Simulation summary

Q: What does DFT (PBEsol) give for the band of the O-H stretch of OH bonded to two Al (the lower in wavenumber of 2 such; 3 modes per cell) at the reacting site before the step Ru(dmbd)(CO)3 → Ru(dmbd)(CO)2* + CO (dmbd = 2,3-dimethylbutadiene) on hydroxylated α-Al2O3(0001), with 15.3 bridging OH per nm² (1.4 nm² cell) (remark: not checked against measurements)?
A: The integrated IR absorption intensity per cell, polarised along the surface normal is 21 km/mol.

Q: What does rev-vdW-DF2 give for the band of the antisymmetric deformation of GeH3 bonded to Ge (mixed with the antisymmetric deformation of GeH3 bonded to Si; 2 modes per cell) at the reacting site after the step Ge2H6(g) → GeH3* + GeH3* (at the two atoms of one dimer (bare Si and bare Ge)) on Si(001)-2×1 with all other surface sites capped by H (cell area 2.4 nm²) (remark: not checked against measurements; the product may have lower forms)?
A: The integrated IR absorption intensity per cell, polarised along the surface normal is 2.0 km/mol.

Task: estimate the rev-vdW-DF2 result for the band of the Si-O stretch of O bonded to Mo and Si (mixed with the Si-O stretch of OH bonded to Si; 2 modes per cell) at the reacting site after the step O-H* + (O)2MoCl3* → (O)3MoCl2* + HCl (earlier: MoCl5 binds at O-H and loses Cl as HCl, then the grafted group loses Cl as HCl to another O-H) on amorphous SiO2 with a surface OH density of 4.1 nm⁻² (cell area 1.5 nm²) (remark: not checked against measurements; one small patch, and a learned potential made the glass; the product may have lower forms).
Answer: integrated IR absorption intensity per cell, polarised along the surface normal 55 km/mol

Q: What does DFT (PBEsol) give for the band of the Si-H stretch of SiH3 bonded to O (the highest in wavenumber of 3 such; one mode per cell) at the reacting site before the step O-H* + O-SiH3* → (O)2SiH2* + H2 (earlier: SiH3(NiPr2) binds at O-H and loses NiPr2 as HNiPr2) on amorphous InGaZnO4 with 6.9 OH per nm² (1.2 nm² cell) (remark: not checked against measurements; one small patch, and a learned potential made the glass)?
A: The integrated IR absorption intensity per cell, polarised along the surface normal is 43 km/mol.

Task: estimate the rev-vdW-DF2 result for the band of the C-C stretch of CH bonded to two C and Pt (mixed with the bend of CH bonded to two C and Pt; C-C stretch of CH3 bonded to C; the highest in wavenumber of 3 such; one mode per cell) at the reacting site after the step Pt(MeCp)Me3 → Pt(MeCp)Me2* + Me* on O/Ru(0001) at θ = 1/4 ML, hcp hollow sites, (2×2) (cell area 1.0 nm²) (remark: not checked against measurements; the product may have lower forms).
Answer: integrated IR absorption intensity per cell, polarised along the surface normal 12 km/mol

Q: What does DFT (PBEsol) give for the band of the umbrella of CH3 bonded to C (mixed with the wag of CH2 bonded to C and N; one mode per cell) at the reacting site after the step N-Hf(NH2)(NEtMe)2* + NH3 → N-Hf(NH2)2(NEtMe)* + HNEtMe (earlier: Hf(NEtMe)4 binds at N-H and loses NEtMe as HNEtMe, then NH3 replaces the grafted group's NEtMe with NH2, releasing HNEtMe) on β-Si3N4(0001) with 6.0 NH2 and 6.0 NH per nm² (1.5 nm² cell) (remark: not checked against measurements; the product may have lower forms)?
A: The integrated IR absorption intensity per cell, polarised along the surface normal is 0.3 km/mol.

Task: estimate the rev-vdW-DF2 result for the band of the rock of NH2 bonded to Al (mixed with the wag of NH2 bonded to Al; the lower in wavenumber of 2 such; one mode per cell) at the reacting site after the step N-H* + Hf(NMe2)4 → N-Hf(NMe2)3* + HNMe2 on AlN(10-10) surface with each top-layer Al capped by one NH2 and each top-layer N by one H (cell area 0.9 nm²) (remark: not checked against measurements; the product may have lower forms; less sure, as it couples to atoms that were held).
Answer: integrated IR absorption intensity per cell, polarised along the surface normal 0.1 km/mol

Q: What does r²SCAN+rVV10 give for the band of the Hf-Cl stretch of Cl bonded to Hf and Ir (one mode per cell) at the reacting site after the step HfCl4 → HfCl3* + Cl* on Ir(111) (clean) (cell area 1.0 nm²) (remark: not checked against measurements; the product may have lower forms)?
A: The integrated IR absorption intensity per cell, polarised along the surface normal is 0.6 km/mol.